DFT results

Calculations on the Sc2C3(100) surface [I-43d] with r2SCAN (remark: perhaps lowered by a distortion) yield a surface energy of 1.27 J/m².
With r2SCAN, we obtain for the HgCdSbP3(100) surface [P41] a surface energy of 0.48 J/m².
Calculations on the (011) surface of Na3LiMg4Al2(PO4)6 [C2] with r2SCAN yield a surface energy of 1.07 J/m².
Calculations on the Nb6Bi(001) surface [P4/nmm] with r2SCAN yield a surface energy of 0.13 J/m².